Compound  Space group  System  Method  Remark  Incompressibility [GPa]
intermetallic NiPdAu$_{2}$In$_{8}$  I4/mmm  -  DFT-PBEsol  -  84
intermetallic IrPd$_{2}$Al$_{4}$  Cmmm  -  DFT-PBEsol  -  163
MnHfN$_{2}$ (manganese hafnium nitride)  P3m1  -  SevenNet-0 (machine-learned potential)  -  170
intermetallic SrMgAu$_{2}$Al$_{2}$  P$\bar{3}$m1  -  SevenNet-0 (machine-learned potential)  -  61
BGe2P  I-42d  -  MACE-MPA-0 (machine-learned potential)  -  114
intermetallic WMoRu$_{4}$Cu$_{2}$  Amm2  -  DFT-PBEsol  -  293
FrAgCu$_{2}$TeSe  C2/m  2/2 superlattice  DFT-PBEsol  -  17
RbTcF$_{6}$ (rubidium technetium fluoride)  Fm$\bar{3}$m  -  DFT-PBEsol  -  13
SnZnS2  P-3m1  -  PET-MAD-S 1.6 (machine-learned potential)  -  72
intermetallic CaPdAgGa  R3m  -  DFT-PBEsol  -  56
intermetallic Sc$_{2}$PtPd  P4/mmm  -  DFT-HSE06  -  130
SnSi$_{9}$ (tin silicide)  I$\bar{4}$  -  PET-OMAD-S (machine-learned potential)  -  81
Ba$_{2}$SrMg$_{6}$N$_{6}$ (barium strontium magnesium nitride)  P$\bar{3}$1m  -  PET-OMat-S+D3(BJ) (machine-learned potential)  -  96
rhombohedral LiIrSe2  R-3m  -  DFT-HSE06  -  63
intermetallic WPtRu  P4/nmm  -  DFT-PBEsol  -  311
Ba$_{2}$CaSeO$_{6}$  Fm$\bar{3}$m  -  DFT-r2SCAN  -  125
Ba$_{3}$Hf$_{3}$Sb$_{5}$P  Cm  -  DFT-PBEsol  -  57
Zn3SeTe2  P63mc  -  Stillinger-Weber (force field)  -  69
GaIn$_{2}$As$_{2}$Sb  I$\bar{4}$m2  -  DFT-PBEsol  -  53
intermetallic MgHfRhGa  F$\bar{4}$3m  -  DFT-HSE06  -  128
InScTi2Ag2  I4mm  -  DFT-PBEsol  -  101
Pb$_{2}$Cd$_{2}$S$_{3}$Se  R$\bar{3}$m  -  DFT-PBEsol  -  69
MgCN$_{2}$  P6$_{3}$/mmc  -  DFT-PBEsol  -  104
intermetallic Ba$_{3}$Al$_{2}$Zn  P4/mmm  -  PET-OMAD-S (machine-learned potential)  -  25
AuAlS$_{2}$ (gold aluminum sulfide)  P2/c  -  PET-OMat-S+D3(BJ) (machine-learned potential)  -  84
intermetallic MgHfIr$_{2}$  Fm$\bar{3}$m  -  DFT-PBEsol  -  206
rhombohedral Ba2AuN  R-3m  -  PET-OMat-S (machine-learned potential)  -  34
intermetallic MgTiZn  P4/nmm  -  DFT-PBEsol  -  70
intermetallic Mg$_{4}$LaZn$_{3}$  P4/mmm  -  PET-MAD-S 1.6 (machine-learned potential)  doubtful: the cell is unstable against strain in DFT  48
NaK$_{2}$F$_{3}$ (sodium potassium fluoride)  I4/mmm  -  DFT (LDA)  -  49
YZr3N4  Pm-3m  -  PET-OMAD-S (machine-learned potential)  -  227
CTiV  P$\bar{3}$m1  2/2 superlattice  GFN1-xTB (tight binding)  -  162